First-principles data

| compound | case | theory | ∫(ρ↑ − ρ↓) dV over the atom's Voronoi cell [electrons] |
|---|---|---|---|
| elemental silicon-I | B substitutional adjacent to a Fe interstitial (B_Si–Fe_i), charge +1, spin 2, about Cs symmetry, nucleus: Si with 4 Si at 2.36 to 2.40 Å and 1 Fe at 2.87 Å, 2.87 Å from the atom with the most spin, mean of 2 alike | PBEsol on HSE06 geometries | 0.015 |